Calculated properties

- cubic Ba1 O6 Sn1 Sr1 Ti1 in #216: HSEsol (remark: doubtful: it includes the strain energy of another functional's geometry) mixing energy relative to Ba2SnTiO6 and Sr2SnTiO6 in the Fm-3m structure 4.648 meV/atom